Calculated properties

compound & system & theory & lowest ω_harm [cm^-1] \\
\hline
gaseous Fe(C5H4Me)2 & from the crystal with space group P21/c, 4 formula units per primitive cell & rev-vdW-DF2 & 32 \\